Computed values

According to DFT (PBEsol), the (010) facet of Ir-Co compound IrCo<sub>5</sub> (Cmmm) (15.8 Å thick layer) has a density of electronic states g(E) within roughly 0.2 eV on either side of the Fermi level of 1.520 states/eV per atom, a spin polarisation near the Fermi level of -31.96 % and a largest local spin magnetic moment μ<sub>spin</sub> of 1.774 μ_B.
According to DFT (PBEsol), the neutral point defect V<sub>C</sub> (next to 4 Hf and 2 Ta) in HfTaC<sub>2</sub> (hafnium tantalum carbide) (P4/mmm) (32-atom host supercell) has a density of electronic states g(E) within roughly 0.4 eV on either side of the Fermi level of 0.261 states/eV per atom.